Calculated properties

Calculations on Al4NbTi [F-43m] (lattice parameters set to LuNbAl4 values) with DFT-r2SCAN yield a density of states within about 0.2 eV of the Fermi energy of 0.493 states/eV per atom.